crystal  functional  remark  result
orthorhombic Sb2S3(100) grown on tetragonal ZnGeAs2(110)  r2SCAN+rVV10  -  work per unit area to separate the interface into two free surfaces 0.50 J/m^2; shortest nearest-neighbor distance across the interface 2.28 Å; interface dipole -0.42 eV
orthorhombic HfGe2(010) grown on orthorhombic SrZrO3(010)  r2SCAN+rVV10  -  shortest nearest-neighbor distance across the interface 2.04 Å; interface dipole 2.09 eV
rhombohedral SrSn2As2(0001)/cubic GaP(110)  r2SCAN+rVV10 with HSE06 band edges  this method failed a lab check: a barrier's change between two metals on one substrate  n-type SBH 1.17 eV; p-type SBH 1.04 eV
crystalline Pt3Ti in contact with amorphous ZrO2, interfacial oxygen 7 nm⁻²  DFT-r2SCAN  a learned potential made the glass; this method failed its lab check  Φm,eff 5.266 eV
ZrS2 on PtSeTe  r2SCAN+rVV10 with HSE06 band edges  unreliable, as it has next to no gap; this method failed a lab check: barrier for holes  VBO (PtSeTe − ZrS2) 1.865 eV
CuZn(110)/orthorhombic perovskite-structured LaGaO3(100) stack  r2SCAN+rVV10  this method failed a lab check: a work of adhesion's change between two substrates  reversible work per unit area to separate the interface into two free surfaces 1.13 J/m^2; W_adh (upper limit 2 × metal surface energy) 1.13 J/m^2; Young–Dupré contact angle 108 °
orthorhombic Na3AgO2(110) grown on tetragonal Mg2NF(001)  r2SCAN+rVV10  -  work per unit area to separate the interface into two free surfaces 0.95 J/m^2; shortest nearest-neighbor distance across the interface 1.92 Å; interface dipole -0.99 eV
interface of InxAl1−xSb (x = 0.625) with Hg0.125Zn0.125Mg0.75Te on InSb(110)  HSE06+SOC  -  VBO (In0.625Al0.375Sb − Hg0.125Zn0.125Mg0.75Te) 1.031 eV; theoretical band gap of In0.625Al0.375Sb 0.428 eV; theoretical band gap of Hg0.125Zn0.125Mg0.75Te 2.079 eV
BaNb on amorphous HfO2  r2SCAN with HSE06 band edges  a learned potential made the glass; doubtful  p-type SBH 4.627 eV
6H-SiC(0001) covered by ErAu  r2SCAN with HSE06 band edges  this method failed its lab check; 4f levels left out  n-type SBH 1.19 eV; p-type SBH 1.72 eV
hexagonal Hf(0001)/cubic Li3Sb(111)  r2SCAN+rVV10 with HSE06 band edges  this method failed a lab check: a barrier's change between two metals on one substrate  n-type SBH -0.15 eV; p-type SBH 1.17 eV
Ti(0001)/rhombohedral perovskite-structured LaAlO3(11−20) stack  r2SCAN+rVV10 with HSE06 band edges  the interface didn't stay intact  n-type SBH 0.78 eV